DFT results

Co4CuPt3 in Cm | DFT (PBEsol) | mean Cu-site bond distance (CN = 13): 2.660 angstrom
WLi6 in Fm-3m | DFT (PBEsol) (remark: doubtful: a missing or small moment may come from starting with too little spin, or none) | near-Fermi-level density of states (DOS, window half-width ≈ 0.2 eV): 1.875 states/eV per atom | G_H: 13.63 GPa | Young's modulus E in the Hill approximation: 34.56 GPa | single-crystal elastic constant C11: 36.11 GPa | single-crystal elastic constant C12: 19.14 GPa | single-crystal elastic constant C44: 18.73 GPa
Cr2TaZrC4 in P2/m | DFT (PBEsol) (remark: not the ground state) | near-Fermi-level density of states (DOS, window half-width ≈ 0.2 eV): 0.682 states/eV per atom | spin polarization near the Fermi level: 47.06 % | G_H: 164.4 GPa | Young's modulus E in the Hill approximation: 407.9 GPa | largest local magnetic moment (spin contribution): 1.537 μB | ν_VRH: 0.240
NbMo in Pm-3m | AM05 | near-Fermi-level density of states (DOS, window half-width ≈ 0.2 eV): 0.579 states/eV per atom | Fermi-surface average of v_F: 8.415 10⁵ m/s
FeRhPt4 in Amm2, in the FeRhNi4 lattice | SCAN | near-Fermi-level density of states (DOS, window half-width ≈ 0.2 eV): 0.859 states/eV per atom | spin polarization near the Fermi level: 28.60 % | largest local magnetic moment (spin contribution): 3.029 μB
In5AlP5Sb in Pmm2, under uniaxial strain of -2% in the [100] direction | r2SCAN meta-GGA | distance from aluminum to the furthest atom in its first coordination sphere: 2.427 angstrom | average transverse strain: 0.544 %
Cs2RbAsF6 in Fm-3m, +1.2% isotropic strain within the (110) plane | HSE06 hybrid DFT | calculated E_g (direct): 5.835 eV | E(ε) − E(0): 0.548 meV/atom | half-trace of the in-plane stress tensor (compression negative): 0.488 GPa
C14H22CuN4 in P-1 | HSE06+D3(BJ) (remark: doubtful: the cell isn't fully relaxed) | electron effective mass m*: 5.98 m_e
rutile vanadium dioxide in P42/mnm, -2.25% strain along the [110] axis, no transverse cell relaxation | r2SCAN meta-GGA | magnetic moment: 0.33 μB per atom
MoRh2Pt in Pmm2, under uniaxial strain of +0.75% in the [010] direction | vdW-DF-C09 | near-Fermi-level density of states (DOS, window half-width ≈ 0.2 eV): 1.064 states/eV per atom | Fermi-surface average of v_F: 3.531 10⁵ m/s | E(ε) − E(0): 1.073 meV/atom | uniaxial stress σ (positive in tension): 2.984 GPa
Rb2MgHgF6 in Fm-3m | DFT (PBEsol) | volume per atom: 15.7 Å³ per atom
VSb3Se8 in R-3m | PBEsol+SOC | near-Fermi-level density of states (DOS, window half-width ≈ 0.4 eV): 0.396 states/eV per atom | largest local magnetic moment (spin contribution): 1.301 μB | largest magnitude of the atomic orbital moment μ_L: 0.027 μB
U2Cu4As5 in I4/mmm | DFT (PBEsol) | volume per atom: 16.8 Å³ per atom
SrPb5Te6 in C2/m, -3% biaxial strain in the (001) plane | MS1 | calculated E_gap: 0.90 eV
AuCu2Ag in I-4m2 | BEEF-vdW | calculated E_gap: 0.00 eV
Cu2CdGeS2Te2 in Fmm2, +0.75% uniaxial strain along [001] | PET-MAD-S 1.6+D3(BJ) (machine-learned potential) | volume per atom: 23.5 Å³ per atom
Cu6Si in R-3m | DFT (PBEsol) | volume per atom: 11.5 Å³ per atom
Pt6Ag2Zn in Fmmm | PET-OMAD-S (machine-learned potential) | volume per atom: 15.1 Å³ per atom
Ru3Ga2B2 in Cmmm | PET-MAD-S 1.6 (machine-learned potential) | volume per atom: 11.3 Å³ per atom
C3I3Sb3 in R-3c, at 3 GPa | SOGGA | electron effective mass m*: 0.54 m_e
Y2Si2Se7 in C2/m | DFT-LDA (remark: doubtful: it includes the strain energy of another functional's geometry) | heat of formation: -0.87 eV atom⁻¹
Zr2Ir3CuSi4 in P-4m2, +3% isotropic strain within the (001) plane | r2SCAN meta-GGA | a: 4.043 angstrom | unit-cell edge length c: 9.644 angstrom | density: 9.848 g/cm^3 | average nearest-neighbor distance: 2.487 angstrom | d_min(Si–first shell): 2.300 angstrom | distance from silicon to the furthest atom in its first coordination sphere: 2.397 angstrom
HfTaAl in P63/mmc | r2SCAN meta-GGA | single-crystal elastic constant C33: 338.0 GPa | single-crystal elastic constant C44: 68.25 GPa | ν_VRH: 0.269 | polycrystalline longitudinal sound velocity: 4.715 km/s | transverse acoustic velocity v_T in polycrystalline form: 2.650 km/s | Θ_D (elastic): 333.9 K
KGaGeO4 in I-4 | r2SCAN meta-GGA (remark: without LO-TO splitting) | top zone-centre optical mode: 876 cm-1